Calculated properties

crystal & space group & system & theory & result \\
\hline
CaCu2ZnO4 & P42/mmc & - & HSE & calculated band gap 2.2 eV \\
cubic MnCoRhSb & No. 216 & - & r²SCAN & shear modulus 71 GPa; Young's modulus 187 GPa \\
trigonal HBO₂ & No. 145 & - & HSE & calculated least direct gap 10.00 eV \\
cubic PtBe & No. 198 & (100) facet & r²SCAN & work function 5.1 eV \\